DFT results

crystal  system  theory  remark  infrared intensity (per cell, field normal to the surface) [km/mol]
amorphous SiO2 with 4.1 OH/nm²  band of the bend of OH bonded to Si (the 2nd highest in wavenumber of 3 such; one mode per cell) at the reacting site before the step O-H* + SiMe3(NC4H8) → O-SiMe2(NC4H8)* + CH4, lateral cell size 1.5 nm²  DFT-PBEsol  not checked against measurements; one small patch, and a learned potential made the glass  2.9